Within r²SCAN+rVV10, In2PbF4 in I4/mmm is found to have a harmonic mean of the directional hole effective masses of 1.787 m0 and a median optical excitation energy of 3.563 eV. Ag3 Pt4 in #139 was studied in vdW-DF-cx (remark: doubtful: it includes the strain energy of another functional's geometry), where its formation energy equals 0.02 eV per atom. Within DFT-PBEsol, In4AlP4Sb in Imm2 (+1.5% biaxial strain in the (001) plane) is found to have a median optical excitation energy of 3.693 eV, an elastic strain energy of 3.019 meV per atom and a mean in-plane normal stress in the tension-positive convention of 1.235 GPa. Within DFT (LDA), Co4PtFe in Pmm2 is found to have a calculated electronic band gap of 0.00 eV. Within r²SCAN+rVV10, C2H10BN in #14 is found to have a conduction-band effective mass of 1.55 m0. Hf2 Ru6 Sc3 Ta1 in #65 was studied in DFT-r2SCAN, where its ρ equals 10.80 g/cm³, its average nearest-neighbor distance equals 2.739 Å, its unit cell dimension a equals 4.523 Å, its lattice constant b equals 13.56 Å, its lattice parameter c equals 6.415 Å and its mean distance d_avg of the 12 nearest atoms from the Ru site equals 2.904 Å. Cl2 Hg1 Pb2 S2 in #12 (under biaxial strain of +3% in the (001) plane, other dimensions fixed) was studied in DFT-r2SCAN, where its calculated electronic band gap equals 2.36 eV. Within DFT-PBEsol, Ba2BiTaO6 in Pmm2 (-1% uniaxial strain along [010]) is found to have a unit cell dimension a of 4.042 Å, a lattice constant b of 7.881 Å, a lattice parameter c of 5.445 Å, a ρ of 7.280 g/cm³, an average nearest-neighbor distance of 2.125 Å and a shortest Bi nearest-neighbour distance of 2.210 Å. Within DFT-PBEsol, B4 Cr1 Cu1 Nb4 in #83 is found to have an average volume per atom of 11.2 A^3/atom. Within SCAN, Cr1 N6 Nb1 W4 in #187 (spin-unpolarized) is found to have a calculated electronic band gap of 0.00 eV. Al2 In3 P1 Sb4 in #8 (+1.5% [010]/[001] shear strain) was studied in DD-RSH-CAM, where its calculated minimum vertical band gap equals 0.776 eV. Within PBEsol+SOC, Au1 O3 Sm1 in #221 is found to have a calculated electronic band gap of 0.00 eV. Co1 Ni2 Rh1 Ru2 in #8 was studied in DFT-PBEsol, where its unit cell dimension a equals 5.215 Å, its lattice constant b equals 8.288 Å, its lattice parameter c equals 6.784 Å, its ρ equals 11.11 g/cm³, its average nearest-neighbor distance equals 2.512 Å and its β (conventional cell) equals 101.0 deg. Within MS-B86bl, Al2 Cd1 Mn1 in #139 is found to have a magnetic moment per atom of 0.00 μB/atom. Within LAK, Al1 C2 Hf7 N2 in #25 (biaxial ε∥ = -1.5%, (001) plane) is found to have an electronic density of states near the Fermi level (within about 0.4 eV) of 0.415 states/eV per atom. Co1 F6 Ga1 in #148 was studied in CHGNet 0.3.0 (machine-learned potential), where its average volume per atom equals 12.4 A^3/atom. Within DFT-r2SCAN, Nb1 Se8 Sn2 Ti1 in #156 (remark: doubtful: it includes the strain energy of another functional's geometry) is found to have a formation energy of -0.74 eV per atom. Al1 Er1 H6 in #166 was studied in SevenNet-l3i5 (machine-learned potential), where its minimum optical phonon frequency ω_min at the Γ point (imaginary modes negative) equals -272.9 cm⁻¹. Within DFT-PBEsol, InSe in I4/mmm is found to have an average volume per atom of 24.3 A^3/atom. Within DFT-r2SCAN, Ir3Si in I4/mcm (-2% biaxial strain in the (110) plane) is found to have a strain component in the direction normal to (110) of 1.810 %. Within DFT (LDA), Br1 Cl1 Ga2 Te2 in #8 (in the Al2Te2ClBr lattice) is found to have a conduction-band effective mass of 0.36 m0. indium sulfide in #62 was studied in HSE06+D3(BJ), where its calculated electronic band gap equals 2.33 eV. Experimentally, In2S3 (β, I41/amd) has a band gap of 2.1 eV (indirect). Within r²SCAN+D4, Al1 Cu2 In1 O4 in #10 (biaxial ε∥ = +0.5%, (100) plane) is found to have a calculated electronic band gap of 1.40 eV. Within vdW-DF-C09, C12H10Br2ZnN2O4 in #2 is found to have a calculated minimum vertical band gap of 2.083 eV. Within DFT-PBEsol, Cr1 Cs1 Te2 in #160 (biaxial ε∥ = +1%, (0001) plane) is found to have a maximum atom-resolved spin moment of 3.097 Bohr magnetons, a magnetocrystalline anisotropy energy (positive for an easy axis) of 0.042 meV per atom, a magnetocrystalline anisotropy constant K (K > 0 for an easy axis) of 0.215 MJ/m³, an orbital moment m_orb of the most strongly magnetic element of 0.034 Bohr magnetons, an elastic strain energy of 1.288 meV per atom and a mean in-plane normal stress in the tension-positive convention of 0.687 GPa. Cr1 Mo5 Ta6 in #71 was studied in DFT-PBEsol, where its Debye temperature from elastic constants equals 326.0 K. C5H5FIN in #11 (pressurized to 3 GPa) was studied in r²SCAN+D3(BJ), where its average volume per atom equals 11.1 A^3/atom. Ag2 Al1 Sc4 Zn1 in #166 was studied in DFT-r2SCAN, where its formation energy equals -0.37 eV per atom. In1 N4 Sc1 Y2 in #25 was studied in HSEsol, where its calculated minimum vertical band gap equals 1.765 eV. Within r²SCAN+SOC, Hf6Zn4CdSi in Cmmm is found to have a calculated electronic band gap of 0.00 eV. Within DFT-PBEsol, Bi3SbV4O16 in P2 (+1.6% biaxial strain in the (100) plane, other dimensions held) is found to have a conduction-band effective mass of 1.45 m0. Nb1 Sb1 V1 Zr1 in #139 was studied in WC (remark: doubtful: it includes the strain energy of another functional's geometry), where its formation energy equals -0.15 eV per atom.